Computed values

monoclinic HfO2, Sc–Nb defect pair (Sc_Hf–Nb_Hf), charge -1, spin 1/2, about C1 symmetry, nucleus: Hf with 7 O at 2.05 to 2.26 Å, 3.29 Å from the atom with the most spin; r²SCAN on HSE06 geometries; Voronoi spin population of the atom: 0.000 electrons
4H-SiC, Be substituting for C (Be_C), 4H polytype, charge +1, spin 3/2, on the quasi-cubic site of C, about C3v symmetry, nucleus: Si with 4 C at 1.87 to 1.89 Å, 4.79 Å from the atom with the most spin, mean of 6 alike; HSE06 hybrid DFT (remark: this charge is never the stable one); Voronoi spin population of the atom: 0.013 electrons; s contribution to the site's PAW-sphere spin magnetisation: 0.001 electrons; p-projected spin magnetization within the atom's PAW sphere: 0.006 electrons; Nd↑ − Nd↓ in the atom's PAW sphere: 0.004 electrons